{"formula": "orthorhombic Y2Au5Zn5", "sg": "No. 47", "xc": "DFT (r2SCAN)", "volume-normalised absorption cross-section of a small spherical particle in water over 400–700 nm [μm²/μm³]": 25, "volume-normalised absorption cross-section of a small spherical particle in water over 700–1350 nm [μm²/μm³]": 3.9}
{"formula": "trigonal K3LiZn2F9", "sg": "No. 164", "xc": "DFT (r2SCAN)", "average Bader volume of K [Å^3]": 17.1, "average Bader volume of Li [Å^3]": 3.0, "average Bader volume of Zn [Å^3]": 7.7, "average Bader volume of F [Å^3]": 13.4}
{"formula": "K4RuO5", "sg": "C2", "xc": "DFT (r2SCAN)", "largest sphere-integrated spin magnetisation [μB]": 0.87}
{"formula": "orthorhombic CsLiGd2O4", "sg": "No. 63", "xc": "hybrid DFT (HSE06)", "calculated band-gap energy [eV]": 4.91}